formula, case, method, remark, stable charge with the Fermi level at the VBM of β-Ga2O3 [e], stable charge with the Fermi level at the CBM of β-Ga2O3 [e]
O vacancy near the amorphous Al2O3/β-Ga2O3(-201) interface, "z = 1.4 Å into a-Al2O3 (z = 0 at interface 1), bonding neighbors: 3 Al", TASK, one site in one model; shallow levels aren't counted; a lower structure may be missing, 2, 0.00